* La$_{2}$MgO$_{4}$ [I4/mmm]: DD-r²SCANH with spin-orbit coupling calculated band gap 4.6 eV